Q: What does MS2 give for Ga2PSb (space group No. 31) (remark: doubtful: the gap is so narrow that the bands may be crossed or inverted)?
A: The calculated Eg (direct) is 0.104 eV.

Task: estimate the DFT-r2SCAN result for the (100) surface plane of Mg3SSe2 (space group No. 119) (film thickness 4.1 Å) (remark: doubtful: it includes the strain energy of another functional's geometry).
Answer: surface energy per unit area 0.5 J/m2

Task: estimate the mBJ result for a neutral Mg vacancy (site 2 of 3) in Mg4HfTiO8 (space group P2221) (28-atom cell).
Answer: calculated widest DOS gap near the Fermi level EF 1.396 eV and calculated highest occupied to lowest unoccupied eigenvalue gap 1.266 eV

Task: estimate the rev-vdW-DF2 result for a neutral S vacancy (next to 2 Pt and 1 Sn) in PtSnS4 (space group No. 10) (-2.25% biaxial strain in the (001) plane ({10-10} of the parent hexagonal lattice), 24-atom supercell, relative to the pure elements).
Answer: E_f 2.0 eV